Computed values

| Crystal | Space group | System | Theory | Workfunction [eV] |
|---|---|---|---|---|
| AgAuSc | - | slab model of the (110) surface, approximately 7 Å thick | WC | 4.15 |
| AlRu2Ti(110) surface | P4/mmm, No. 123 | 4.3 Å thin film | PBEsol | 4.65 |